Crystal, Space group, Method, Result
Ba4Pd2CuAuP4, Imm2, r2SCAN meta-GGA, mean bond length at the Au site for 3-fold coordination 2.530 Å
Ba2Ca2Ag3AuBi4, Cm, DFT (PBEsol), mean bond length at the Au site for 3-fold coordination 2.853 Å; mean bond length at the Ag site for 3-fold coordination 2.874 Å
Ba4Ag3AuAs2P2, Imm2, r2SCAN meta-GGA, mean bond length at the Au site for 3-fold coordination 2.628 Å